Computed values

Calculations on the band of the bend of OH bonded to Si (mixed with the motion of the slab's own bonds; the lower in wavenumber of 2 such; one mode per cell) at the reacting site before the step O-H* + SiHCl3 → O-SiHCl2* + HCl on a-SiO₂ (4.1 OH/nm²) (cell covering 1.5 square nanometres) with GGA-PBEsol (remark: such values missed their lab check in r2SCAN+rVV10; one small patch, and a learned potential made the glass; less sure, as it couples to atoms that were held) yield a harmonic wavenumber of 812 cm-1.